Computed values

Compound & System & Functional & Remark & O K-edge absorption onset at a cross section of 0.25 Mb [eV] & Absorption-weighted mean photon energy ⟨E⟩ at the O K edge from 528 to 548 eV [eV] & O K-edge XAS peak position (1st of 2 peaks) [eV] & O K-edge XAS peak position (peak 2 of 2) [eV] \\
\hline
a-In-Zn-O (cation ratio In:Zn = 5:1) & O atom (neighbours Zn at 2.00 Å (which has 5 O), In at 2.09 Å (6 O), In at 2.12 Å (6 O); 2.66 Å from the defect) at an O vacancy (charge +2; the missing O was bonded to 4 In; nearest metals In at 2.0 Å, In at 2.5 Å, In at 2.9 Å, In at 3.0 Å and Zn at 3.2 Å), 1 eV broadening, energies calibrated against the measured ZnO peak & LAK with a full core hole on r²SCAN geometries & such values missed their lab check; a learned potential made the glass; includes a lasting rearrangement of the glass & 530.85 & 538.29 & 533.0 & 538.3 \\
a-Ga-Zn-O (cation ratio Ga:Zn = 1:5) & O atom (neighbours Ga at 1.89 Å (which has 4 O), Zn at 1.91 Å (4 O), Zn at 1.98 Å (4 O), Zn at 2.08 Å (4 O)), undefected host, quenched structure no. 2, broadening width 1 eV, energies corrected to reproduce the experimental peak in ZnO & r²SCAN with half a core hole & such values missed their lab check; a learned potential made the glass & 532.61 & 539.39 & 537.5 & 545.7 \\